DFT results

We ran r²SCAN on ZrHf3C2N2(11-20) surface [R3m, rhombohedral] (d_slab = 4.8 Å) and found that its mean distance to the closest neighbouring atom is 2.182 Å, its distance between the top and bottom atomic planes of the slab is 3.312 Å and its min. internuclear distance is 2.115 Å. When an atomically thin sheet of ordered SnS0.25Se1.75 [Cm, monoclinic] (1-layer-thick film) is calculated with HSE03 (remark: doubtful), the electron affinity is 5.1 eV. We ran GGA-PBEsol on PtSbSe(0 1 0) surface [Pmn21, orthorhombic] (d_slab = 20.7 Å) and found that its WF is 4.4 eV. We ran DFT-LDA on SnWS3Se [Pmm2, orthorhombic] and found that its average DOS within approximately ±0.4 eV of the Fermi level is 0.387 states/eV per atom. When a neutral Sb monovacancy (site 2 of 4) in GaIn4AsSb4 [Imm2, orthorhombic] (supercell size: 30 atoms) is calculated with HSE, the calculated widest gap in the density of states around E_F is 0.342 eV and the calculated HOMO-LUMO energy gap ΔE_HL is 0.000 eV. We ran rVV10 on Te-site I (site 1 of 3) in TiHf2Se3Te3 [P3m1, trigonal] (substituted fraction x = 1/12) and found that its average DOS within approximately ±0.4 eV of the Fermi level is 0.371 states/eV per atom. We ran AM05 on LaCaO4(0 1 0) surface [Cm, monoclinic] (d_slab = 4.0 Å) (remark: doubtful: it includes the strain energy of another functional's geometry) and found that its E_surf is 0.8 J/m^2. We ran HSE on Ga-site Si (next to 4 Sb) in ordered GaP0.2Sb0.8 [I-4, tetragonal] (substituted fraction x = 1/20) and found that its calculated widest gap in the density of states around E_F is 0.938 eV and its calculated HOMO-LUMO energy gap ΔE_HL is 0.000 eV. When a neutral C monovacancy (site 8 of 8) in W3Si5C8 [Pm, monoclinic] (64-atom supercell, referenced to the pure elements) is calculated with HSE (remark: doubtful: it includes the strain energy of another functional's geometry), the formation enthalpy is 1.0 eV. When SnGeSeTe(11-20) surface [R3m, rhombohedral] (d_slab = 4.2 Å) is calculated with WC, the electron affinity is 3.9 eV. When Sn4Ni2Pt(0001) surface [R-3m, rhombohedral] (d_slab = 8.9 Å) is calculated with HSE (remark: doubtful: it includes the strain energy of another functional's geometry), the E_surf is 1.0 J/m^2. When a neutral Cu monovacancy in CuRh2Nb [P4/mmm, tetragonal] (32-atom supercell, referenced to the pure elements) is calculated with GAM (remark: doubtful: it includes the strain energy of another functional's geometry), the formation enthalpy is 2.4 eV.